Simulation summary

monoclinic hafnium dioxide, Ba_Hf–F_i pair, charge 0, spin 1/2, about C1 symmetry, nucleus: O with 1 O at 1.45 Å, 2 Hf at 2.09 to 2.77 Å and 1 Ba at 2.70 Å, part of the defect, 4.78 Å from the atom with the most spin by hybrid DFT (HSE06) (remark: a lower, rearranged state exists) => isotropic hyperfine parameter a for ¹⁷O -0.80 MHz, ¹⁷O anisotropic hfi parameter (A∥ − a)/2 -0.48 MHz, eQV_zz/h at the ¹⁷O nucleus -20.2 MHz, EFG asymmetry (Vxx − Vyy)/Vzz 0.27, N↑ − N↓ in the atom's Voronoi cell 0.002 electrons, site-projected net spin of p character (PAW sphere) 0.002 electrons
baddeleyite (zirconium oxide), N_O–Ta_Zr pair, charge +1, spin 1/2, on the O site with 3 Zr at a mean 2.09 Å, about C1 symmetry, nucleus: O with 1 Ta at 1.93 Å and 2 Zr at 2.17 to 2.24 Å, 2.67 Å from the atom with the most spin by DD-PBE0 on HSE06 geometries (remark: this charge is never the stable one) => isotropic hyperfine parameter a for ¹⁷O -14.5 MHz, ¹⁷O anisotropic hfi parameter (A∥ − a)/2 -10.1 MHz, eQV_zz/h at the ¹⁷O nucleus -1.50 MHz, N↑ − N↓ in the atom's Voronoi cell 0.060 electrons
α-aluminium oxide [R-3c], Mg_Al–Mg_Al pair, charge +1, spin 3/2, about C1 symmetry, nucleus: O with 4 Al at 1.87 to 2.14 Å, 2.46 Å from the atom with the most spin by r2SCAN on HSE06 geometries (remark: the ground state is unsure; in a test radical the isotropic part was over 25% off the all-electron value) => isotropic hyperfine parameter a for ¹⁷O -11.5 MHz, ¹⁷O anisotropic hfi parameter (A∥ − a)/2 -10.8 MHz
hafnium zirconate [Pc], Si_Hf–Vac_O pair, polar orthorhombic phase, Hf and Zr in alternate (001) planes, charge +1, spin 1/2, on the O site with 2 Hf and 2 Zr at a mean 2.19 Å, about C1 symmetry, nucleus: O with 2 Zr at 2.03 to 2.18 Å and 1 Hf at 2.09 Å, 3.5 Å from the atom with the most spin by hybrid DFT (HSE06) (remark: this charge is never the stable one) => isotropic hyperfine parameter a for ¹⁷O -5.52 MHz, ¹⁷O anisotropic hfi parameter (A∥ − a)/2 -2.55 MHz, eQV_zz/h at the ¹⁷O nucleus 1.87 MHz, EFG asymmetry (Vxx − Vyy)/Vzz 0.45, N↑ − N↓ in the atom's Voronoi cell 0.031 electrons, atomic s spin population ρs (PAW sphere) 0.001 electrons
α-quartz silicon dioxide, F_O–Hf_Si pair, charge 0, spin 1/2, about C1 symmetry, nucleus: O with 1 Si at 1.60 Å and 1 Hf at 1.91 Å, 4.58 Å from the atom with the most spin by r2SCAN on HSE06 geometries (remark: this charge is never the stable one; in a test radical the isotropic part was over 25% off the all-electron value) => isotropic hyperfine parameter a for ¹⁷O -17.7 MHz, ¹⁷O anisotropic hfi parameter (A∥ − a)/2 -3.43 MHz
A-type lanthanum(III) oxide, point defect Mn_La, charge +1, spin 3/2, about Cs symmetry, nucleus: O with 1 Mn at 1.79 Å and 3 La at 2.55 to 2.70 Å, 1.79 Å from the atom with the most spin, mean of 2 alike by hybrid DFT (HSE06) (remark: this charge is never the stable one) => isotropic hyperfine parameter a for ¹⁷O -4.73 MHz, ¹⁷O anisotropic hfi parameter (A∥ − a)/2 7.44 MHz, eQV_zz/h at the ¹⁷O nucleus -4.84 MHz, EFG asymmetry (Vxx − Vyy)/Vzz 0.25, N↑ − N↓ in the atom's Voronoi cell 0.044 electrons, atomic s spin population ρs (PAW sphere) 0.002 electrons
beta-Ga2O3 [C2/m], Cd on Ga's site, charge +1, spin 1, on the Ga site with 6 O at a mean 2.00 Å, about Cs symmetry, nucleus: O with 3 Ga at 1.89 to 2.13 Å and 1 Cd at 2.13 Å, 2.99 Å from the atom with the most spin by PBEsol on HSE06 geometries => isotropic hyperfine parameter a for ¹⁷O -9.64 MHz, ¹⁷O anisotropic hfi parameter (A∥ − a)/2 -18.1 MHz, N↑ − N↓ in the atom's Voronoi cell 0.227 electrons